First-principles data

formula  space group  method  result
BiMgF6  R-3  r2SCAN meta-GGA  average QTAIM charge of Bi 2.61 e; average QTAIM charge of Mg 1.80 e; average QTAIM charge of F -0.73 e
Au2Ba2Ga  C2/m  r2SCAN meta-GGA  average QTAIM charge of Ba 1.25 e; average QTAIM charge of Au -1.15 e; average QTAIM charge of Ga -0.19 e
C4H14MnN8O6  P-1  r²SCAN+rVV10  average QTAIM charge of Mn 1.59 e; average QTAIM charge of C 1.26 e; average QTAIM charge of O -1.29 e; average QTAIM charge of N -0.85 e; average QTAIM charge of H 0.56 e
O6PtRbW  Imma  r2SCAN meta-GGA  average QTAIM charge of Rb 0.92 e; average QTAIM charge of Pt 1.94 e; average QTAIM charge of W 3.17 e; average QTAIM charge of O -1.00 e
Ir6Ti5V  Immm  r2SCAN meta-GGA  average QTAIM charge of Ti 1.56 e; average QTAIM charge of V 1.06 e; average QTAIM charge of Ir -1.47 e
BeFeGaV  F-43m  r2SCAN meta-GGA  average QTAIM charge of V 0.69 e; average QTAIM charge of Fe -0.88 e; average QTAIM charge of Be 1.07 e; average QTAIM charge of Ga -0.88 e
Ge2HfNi4Sc2Si2  Immm  r2SCAN meta-GGA  average QTAIM charge of Sc 1.57 e; average QTAIM charge of Hf 1.61 e; average QTAIM charge of Ni -0.53 e; average QTAIM charge of Ge -1.13 e; average QTAIM charge of Si -0.19 e
CSbTi2  R-3m  r2SCAN meta-GGA  average QTAIM charge of Ti 1.50 e; average QTAIM charge of C -2.14 e; average QTAIM charge of Sb -0.86 e
Br2Ca3Cl6Mn  C2/m  r²SCAN+U+rVV10  average QTAIM charge of Ca 1.59 e; average QTAIM charge of Mn 1.47 e; average QTAIM charge of Br -0.77 e; average QTAIM charge of Cl -0.78 e
CuLa2Zn5  Cmcm  r2SCAN meta-GGA  average QTAIM charge of La 1.41 e; average QTAIM charge of Cu -0.81 e; average QTAIM charge of Zn -0.40 e
Y2Pd9Cu  P4/mmm  r2SCAN meta-GGA  average QTAIM charge of Y 1.74 e; average QTAIM charge of Pd -0.42 e; average QTAIM charge of Cu 0.30 e
C4H4N6S2  C2/c  r²SCAN+rVV10  average QTAIM charge of C 0.99 e; average QTAIM charge of H 0.35 e; average QTAIM charge of N -0.95 e; average QTAIM charge of S 0.15 e
Cu5Pd4  I4/mmm  r2SCAN meta-GGA  average QTAIM charge of Pd -0.24 e; average QTAIM charge of Cu 0.19 e
AuSiY  P6_3/mmc  r2SCAN meta-GGA  average QTAIM charge of Y 1.82 e; average QTAIM charge of Au -1.62 e; average QTAIM charge of Si -0.20 e
Ba2Ag2Zn15  R-3m  r2SCAN meta-GGA  average QTAIM charge of Ba 1.13 e; average QTAIM charge of Ag -0.31 e; average QTAIM charge of Zn -0.11 e
MnN2Ti  Pnma  r2SCAN meta-GGA  average QTAIM charge of Mn 1.38 e; average QTAIM charge of Ti 1.96 e; average QTAIM charge of N -1.67 e
AgF5K  C2/m  r2SCAN meta-GGA  average QTAIM charge of K 0.92 e; average QTAIM charge of Ag 1.80 e; average QTAIM charge of F -0.54 e
KMnO4Sr  P2_12_12_1  r²SCAN+U  average QTAIM charge of K 0.85 e; average QTAIM charge of Sr 1.66 e; average QTAIM charge of Mn 1.94 e; average QTAIM charge of O -1.11 e
CaZn2GaAl  Imm2  r2SCAN meta-GGA  average QTAIM charge of Ca 1.38 e; average QTAIM charge of Zn -0.59 e; average QTAIM charge of Ga -1.22 e; average QTAIM charge of Al 1.01 e
La4Ir2Se  R-3m  r²SCAN+rVV10  average QTAIM charge of La 1.29 e; average QTAIM charge of Ir -1.92 e; average QTAIM charge of Se -1.34 e
Sc3Ti2Zn3  Immm  r2SCAN meta-GGA  average QTAIM charge of Sc 1.40 e; average QTAIM charge of Ti 0.12 e; average QTAIM charge of Zn -1.48 e
SrZnNi(PO4)2  P-1  r²SCAN+U  average QTAIM charge of Sr 1.71 e; average QTAIM charge of Zn 1.41 e; average QTAIM charge of Ni 1.39 e; average QTAIM charge of P 3.87 e; average QTAIM charge of O -1.53 e
Ca2O5Tl2  Cmc2_1  r2SCAN meta-GGA  average QTAIM charge of Tl 1.49 e; average QTAIM charge of Ca 1.59 e; average QTAIM charge of O -1.23 e
Hf2SbSe2  R-3m  r²SCAN+rVV10  average QTAIM charge of Hf 1.82 e; average QTAIM charge of Sb -1.51 e; average QTAIM charge of Se -1.06 e